Simulation summary

r2SCAN gives a Zn atom (bonded to 4 O; 3.66 Å from the defect) at an O vacancy holding two H (charge 0; as two H on metals; the missing O was bonded to 4 In; nearest metals In at 1.7 Å, In at 2.4 Å, In at 2.4 Å, In at 2.8 Å and Zn at 3.7 Å) in amorphous In-Zn mixed oxide with a molar In-to-Zn ratio of 2:1 (remark: such values missed their lab check; a learned potential made the glass; includes a lasting rearrangement of the glass) a ⁶⁷Zn quadrupolar coupling constant C_Q of 14.9 MHz and a quadrupolar asymmetry of 0.73.
HSE06 on r2SCAN geometries gives a Zn atom (bonded to 4 O at 1.91 to 2.09 Å) in amorphous In-Zn mixed oxide with a molar In-to-Zn ratio of 1:2 (defect-free, quenched sample 3) (remark: such values missed their lab check; a learned potential made the glass) a ⁶⁷Zn quadrupolar coupling constant C_Q of 26.8 MHz.
HSE06 on r2SCAN geometries predicts that a Zn atom (bonded to 4 O; 2.06 Å from the defect) at an O vacancy (charge +2; the missing O was bonded to 1 Ga and 2 Zn; nearest metals Zn at 2.1 Å, Zn at 2.1 Å, Ga at 2.5 Å, Zn at 2.9 Å and Zn at 3.3 Å) in amorphous Ga-Zn oxide (Ga:Zn = 1:2) (remark: such values missed their lab check; a learned potential made the glass; includes a lasting rearrangement of the glass) has a ⁶⁷Zn quadrupolar coupling constant C_Q of 16.3 MHz.
r2SCAN predicts that a Zn atom (bonded to 4 O at 1.92 to 2.17 Å) in amorphous In-Zn oxide (In:Zn = 1:5) (defect-free, quenched sample 4) (remark: such values missed their lab check; a learned potential made the glass) has a ⁶⁷Zn quadrupolar coupling constant C_Q of 32.6 MHz and a quadrupolar asymmetry of 0.53.